According to HSE06 + SOC, Na2AuBi (space group No. 63) has a 300 K intrinsic carrier concentration of 7.9e+15 cm⁻³, a 600 K intrinsic carrier concentration of 1.1e+18 cm⁻³ and a 900 K intrinsic carrier concentration of 7.7e+18 cm⁻³.
According to r²SCAN + SOC, SbS2 (space group C2/m) has a 600 K intrinsic carrier concentration of 3.4e+14 cm⁻³ and a 900 K intrinsic carrier concentration of 4.9e+16 cm⁻³.
According to HSE06 + SOC, B2 TiRu (space group Pm-3m) has a 300 K intrinsic carrier concentration of 2.2e+21 cm⁻³, a 600 K intrinsic carrier concentration of 2.2e+21 cm⁻³ and a 900 K intrinsic carrier concentration of 2.3e+21 cm⁻³.
According to r²SCAN + SOC, HgCd5O6 (space group No. 12) (remark: The undoped crystal's own electrons and holes change the coefficient by 10 μV/K or more up to 10²¹ per cm³ at 300 K, up to 10²¹ at 600 K and up to 10²¹ at 900 K, and the second set's often at heavier doping and lower temperature too. Those values hang on the overlap, and on giving electrons and holes the same relaxation time. r2SCAN can close a real gap) has a 300 K intrinsic carrier concentration of 9.6e+19 cm⁻³, a 600 K intrinsic carrier concentration of 1.3e+20 cm⁻³ and a 900 K intrinsic carrier concentration of 1.7e+20 cm⁻³.
According to r²SCAN + SOC, famatinite-type Cu3AsSe4 (remark: The undoped crystal's own electrons and holes change the coefficient by 10 μV/K or more up to 10²¹ per cm³ at 300 K, up to 10²¹ at 600 K and up to 10²¹ at 900 K, and the second set's often at heavier doping and lower temperature too. Those values hang on the overlap, and on giving electrons and holes the same relaxation time. r2SCAN can close a real gap. HSE06 gives these bands no gap) has a 300 K intrinsic carrier concentration of 6.8e+20 cm⁻³, a 600 K intrinsic carrier concentration of 7.7e+20 cm⁻³ and a 900 K intrinsic carrier concentration of 9.2e+20 cm⁻³.
According to HSE06 + SOC, Ag2MgSnSe4 (space group I-4) has a 900 K intrinsic carrier concentration of 1.1e+16 cm⁻³.
At the r²SCAN + SOC level, CaPdTe (space group No. 194) (remark: The undoped crystal's own electrons and holes change the coefficient by 10 μV/K or more up to 10¹⁸ per cm³ at 300 K, up to 10¹⁹ at 600 K and up to 10²⁰ at 900 K, and the second set's often at heavier doping and lower temperature too. Those values hang on the gap, and on giving electrons and holes the same relaxation time. r2SCAN usually makes a gap too narrow. HSE06 gives these bands a gap of 0.14 eV) shows a 300 K intrinsic carrier concentration of 8.8e+17 cm⁻³, a 600 K intrinsic carrier concentration of 7.3e+18 cm⁻³ and a 900 K intrinsic carrier concentration of 2.7e+19 cm⁻³.
At the r²SCAN + SOC level, MgBeSi2As4 (space group No. 82) shows a 900 K intrinsic carrier concentration of 1.5e+16 cm⁻³.
According to r²SCAN + SOC, marcasite-type RuTe2 (space group Pnnm) (remark: The undoped crystal's own electrons and holes change the coefficient by 10 μV/K or more up to 10¹⁸ per cm³ at 600 K and up to 10¹⁹ at 900 K, and the second set's often at heavier doping and lower temperature too. Those values hang on the gap, and on giving electrons and holes the same relaxation time. r2SCAN usually makes a gap too narrow. HSE06 gives these bands a gap of 0.97 eV) has a 300 K intrinsic carrier concentration of 2.5e+15 cm⁻³, a 600 K intrinsic carrier concentration of 7.6e+17 cm⁻³ and a 900 K intrinsic carrier concentration of 7.7e+18 cm⁻³.
At the HSE06 + SOC level, half-Heusler ScPtBi shows a 300 K intrinsic carrier concentration of 3.4e+18 cm⁻³, a 600 K intrinsic carrier concentration of 1.2e+19 cm⁻³ and a 900 K intrinsic carrier concentration of 2.7e+19 cm⁻³.
According to HSE06 + SOC, Ga8SbAs7 (space group No. 216) has a 600 K intrinsic carrier concentration of 2.1e+15 cm⁻³ and a 900 K intrinsic carrier concentration of 6.5e+16 cm⁻³.
According to HSE06 + SOC, Sb2TeS2 (space group R-3m) has a 600 K intrinsic carrier concentration of 4.3e+15 cm⁻³ and a 900 K intrinsic carrier concentration of 3.3e+17 cm⁻³.
At the r²SCAN + SOC level, CuHg2GaSe4 (space group No. 121) (remark: The undoped crystal's own electrons and holes change the coefficient by 10 μV/K or more up to 10¹⁹ per cm³ at 300 K, up to 10²⁰ at 600 K and up to 10²⁰ at 900 K, and the second set's often at heavier doping and lower temperature too. Those values, of which some even have their sign reversed, hang on the gap, and on giving electrons and holes the same relaxation time. r2SCAN can close a real gap) shows a 300 K intrinsic carrier concentration of 1.5e+18 cm⁻³, a 600 K intrinsic carrier concentration of 5.9e+18 cm⁻³ and a 900 K intrinsic carrier concentration of 1.5e+19 cm⁻³.
At the r²SCAN + SOC level, Ca2SnTe3 (space group No. 71) (remark: The undoped crystal's own electrons and holes change the coefficient by 10 μV/K or more up to 10¹⁸ per cm³ at 900 K, and the second set's often at heavier doping and lower temperature too. Those values hang on the gap, and on giving electrons and holes the same relaxation time. r2SCAN usually makes a gap too narrow. HSE06 gives these bands a gap of 1.51 eV) shows a 600 K intrinsic carrier concentration of 5.8e+14 cm⁻³ and a 900 K intrinsic carrier concentration of 6.7e+16 cm⁻³.
At the HSE06 + SOC level, BaZnPF (space group P4/nmm) shows a 600 K intrinsic carrier concentration of 5.6e+14 cm⁻³ and a 900 K intrinsic carrier concentration of 4.9e+16 cm⁻³.
According to HSE06 + SOC, La4N2Te2Se (space group C2/m) has a 600 K intrinsic carrier concentration of 8.7e+14 cm⁻³ and a 900 K intrinsic carrier concentration of 8.9e+16 cm⁻³.
At the r²SCAN + SOC level, SrPd3O4 (space group Pm-3n) (remark: The undoped crystal's own electrons and holes change the coefficient by 10 μV/K or more up to 10²⁰ per cm³ at 300 K, up to 10²¹ at 600 K and up to 10²¹ at 900 K, and the second set's often at heavier doping and lower temperature too. Those values, of which some even have their sign reversed, hang on the overlap, and on giving electrons and holes the same relaxation time. r2SCAN can close a real gap) shows a 300 K intrinsic carrier concentration of 1.9e+20 cm⁻³, a 600 K intrinsic carrier concentration of 3.9e+20 cm⁻³ and a 900 K intrinsic carrier concentration of 6.2e+20 cm⁻³.
According to r²SCAN + SOC, AgNbO(SeO3)2 (space group No. 63) (remark: The holes are so heavy that they may hop rather than move in bands, which the calculation assumes) has a 900 K intrinsic carrier concentration of 2.5e+16 cm⁻³.
According to HSE06 + SOC, BaPdTe (space group No. 109) has a 600 K intrinsic carrier concentration of 7.2e+15 cm⁻³ and a 900 K intrinsic carrier concentration of 4.5e+17 cm⁻³.
At the HSE06 + SOC level, CdZn4Te4S (space group No. 44) shows a 900 K intrinsic carrier concentration of 2.1e+14 cm⁻³.
At the r²SCAN + SOC level, Al2SbP (space group No. 115) (remark: The undoped crystal's own electrons and holes change the coefficient by 10 μV/K or more up to 10¹⁸ per cm³ at 900 K, and the second set's often at heavier doping and lower temperature too. Those values hang on the gap, and on giving electrons and holes the same relaxation time. r2SCAN usually makes a gap too narrow. HSE06 gives these bands a gap of 1.05 eV) shows a 600 K intrinsic carrier concentration of 1e+16 cm⁻³ and a 900 K intrinsic carrier concentration of 3.1e+17 cm⁻³.
According to r²SCAN + SOC, ThOS (space group No. 129) has a 900 K intrinsic carrier concentration of 1e+16 cm⁻³.
According to r²SCAN + SOC, zinc-blende CdSe (space group F-43m) (remark: The undoped crystal's own electrons and holes change the coefficient by 10 μV/K or more up to 10¹⁸ per cm³ at 900 K, and the second set's often at heavier doping and lower temperature too. Those values hang on the gap, and on giving electrons and holes the same relaxation time. r2SCAN usually makes a gap too narrow. HSE06 gives these bands a gap of 1.39 eV) has a 600 K intrinsic carrier concentration of 1.4e+15 cm⁻³ and a 900 K intrinsic carrier concentration of 6.4e+16 cm⁻³.
According to HSE06 + SOC, K2PtC2 (space group No. 164) has a 900 K intrinsic carrier concentration of 6.9e+16 cm⁻³.